When oxygen vacancy near the a-SiO<sub>2</sub>/a-InGaZnO<sub>4</sub> interface (model 2) (1.8 Å into the amorphous SiO2 from interface 1, total charge 0, reaction: among the atoms of Si-Si + H2S, a step that breaks In-O, In-O, In-O, Zn-O, O-H and Si-S and forms In-O, In-O, In-O, In-S, Zn-S, Zn-O and Si-H) is calculated with r2SCAN (remark: one path at one site in one model; may include a change elsewhere in the stack; only one step of a longer route, starting from an intermediate; not checked against measurements), the ΔE<sub>FS</sub> vs. neutral site + H<sub>2</sub>S(g) is -3.32 eV.

When an ordinary C–C bond in the vicinity of the interface of SiO<sub>2</sub> with the polar surfaces of 4H-SiC (model 4) (1.1 Å into the 4H-SiC from interface 1, the Si face, (0001), of 4H-SiC against SiO2, total charge 0, reaction: C-C + H2S → C-SH + H-C) is calculated with HSE06 (remark: one path at one site in one model; an end point may not be fully relaxed; the path dips below its end; not checked against measurements), the ΔE<sub>FS</sub> vs. neutral site + H<sub>2</sub>S(g) is 3.07 eV.